Calculated properties

1. Sn2Ge3SiN8 (Cm): PBEsol electron effective mass 0.18 electron masses